1. TaPd [Pm$\bar{3}$m, No. 221]: DFT (PBEsol) density of electronic states g(E) within roughly 0.2 eV on either side of the Fermi level 1.258 states/eV per atom, mean Fermi velocity ⟨v$_{F}$⟩ 4.052 10⁵ m/s, energy difference ΔE with respect to the P4/nmm phase 352.4 meV/atom
2. Au2CuSb [P4/mmm], on the lattice of Au2CuBi: AM05 (remark: doubtful) density of electronic states g(E) within roughly 0.2 eV on either side of the Fermi level 0.306 states/eV per atom